DFT results

tetragonal Pd₉Au₂Zn in P4/mmm by vdW-DF3-opt1 => density of states within about 0.4 eV of the Fermi level 1.058 states/eV per atom
tetragonal MgNi₄P₂ in P4₂/mnm by LDA => density of states within about 0.4 eV of the Fermi level 0.525 states/eV per atom
rock-salt titanium carbide, point defect Si_C, 1/27 substitution by r2SCAN+D3(BJ)-ATM => density of states within about 0.4 eV of the Fermi level 0.147 states/eV per atom
trigonal In₂PSb in P3m1 by AM05 => density of states within about 0.4 eV of the Fermi level 0.075 states/eV per atom
hexagonal Zr₂TiC in P-6m2, point defect N_C, 1/8 substitution by r2SCAN (remark: doubtful: the average over energy may be far from the value at the Fermi level itself, and can even change the other way) => density of states within about 0.4 eV of the Fermi level 0.778 states/eV per atom
PdNiAuIn2 in P3m1, neutral Ni-on-Pd antisite (next to 4 Au, 4 In and 3 Pd), 30-atom cell by PBEsol => density of states within about 0.4 eV of the Fermi level 0.487 states/eV per atom
orthorhombic Ti₂NbAl₉ in Immm by r2SCAN => density of states within about 0.4 eV of the Fermi level 0.346 states/eV per atom
Sc3ZnGa2 in P4/mmm by LDA => density of states within about 0.4 eV of the Fermi level 0.605 states/eV per atom
AlB2 in P6/mmm by HSE06 => density of states within about 0.4 eV of the Fermi level 0.111 states/eV per atom
rhombohedral Pt₂Cu₄Al₉ in R3, point defect Au_Pt (site 2 of 2), 1/4 substitution by r2SCAN => density of states within about 0.4 eV of the Fermi level 0.230 states/eV per atom
trigonal SrLaAg₂Ge₂ in P-3m1, point defect V_Sr⁰, 24-atom supercell by HSE06 => density of states within about 0.4 eV of the Fermi level 0.592 states/eV per atom
orthorhombic Nb₈RuAl₃C₄ in Imm2, point defect Ruᵢ⁰, 32-atom supercell by r2SCAN+SOC => density of states within about 0.4 eV of the Fermi level 0.448 states/eV per atom
tetragonal Nb₃Te₂ in I4/mmm, point defect I_Te, 1/10 substitution by rev-vdW-DF2 => density of states within about 0.4 eV of the Fermi level 0.573 states/eV per atom
rhombohedral SrCaPtAl in R3m, point defect Au_Pt, 14.3% Au substitution by HSE06 => density of states within about 0.4 eV of the Fermi level 0.643 states/eV per atom
tetragonal cobalt distannide (CoSn₂) in I4/mcm, point defect Ni_Sn, 25% Ni substitution by LDA => density of states within about 0.4 eV of the Fermi level 0.758 states/eV per atom
hexagonal Ti₄SnC₂Se in P-6m2 by r2SCAN => density of states within about 0.4 eV of the Fermi level 0.418 states/eV per atom
tetragonal Mo₅WSi₂ in P-4m2 by r2SCAN-L => density of states within about 0.4 eV of the Fermi level 0.485 states/eV per atom, energy of mixing from Mo3Si and W3Si in the Pm-3n structure -1.222 meV/atom
monoclinic Ni₂ZnSnPb₃ in Cm by r2SCAN => density of states within about 0.4 eV of the Fermi level 0.412 states/eV per atom, energy of mixing from Ni2ZnSn4 and Ni2ZnPb4 in the R-3m structure 2.019 meV/atom
monoclinic Co₃NiS₈ in C2/m by r2SCAN+rVV10 => density of states within about 0.4 eV of the Fermi level 0.558 states/eV per atom
MnFe2Si in Fm-3m, Li substituting for Fe, 1 in 16 by optPBE-vdW => density of states within about 0.4 eV of the Fermi level 0.777 states/eV per atom, spin polarisation near the Fermi level 80.84 %, net spin moment of the cell 23 μB, largest spin moment on one atom 2.611 μB
orthorhombic V₁₂MnAl₃ in Pmmm, point defect Vac_Al⁰ (site 2 of 2), 32-atom supercell by r2SCAN => density of states within about 0.4 eV of the Fermi level 1.145 states/eV per atom
Ta5W3 in P4/mmm by r2SCAN => density of states within about 0.4 eV of the Fermi level 0.880 states/eV per atom
NiIn2Te4 in I-4, neutral Te-on-In antisite (site 1 of 2), 35-atom cell by PBEsol => density of states within about 0.4 eV of the Fermi level 0.638 states/eV per atom
cubic Y₆Lu₂O in Fm-3m by PBEsol => density of states within about 0.4 eV of the Fermi level 1.185 states/eV per atom